the homogeneous gas reaction in which SiHCl(CH3)2 and Al(CH3)3 swap ligands to yield SiH(CH3)3 and Al(CH3)2Cl was studied in ωB97X-D3(BJ), where its Si-C distance (new bond in the first product) equals 1.87 Å, its Si-C Mayer bond order (new bond in the first product) equals 1.11, its Hirshfeld charge on the Si in the first product equals 0.36 e, its Al-Cl distance (new bond in the second product) equals 2.11 Å, its Al-Cl Mayer bond order (new bond in the second product) equals 1.14 and its Hirshfeld charge on the Al in the second product equals 0.58 e.